Computed values

Task: estimate the r2SCAN result for AgAlSe2 in P-4m2.
Answer: total (electronic + ionic) dielectric constant used for polaron modeling 8.4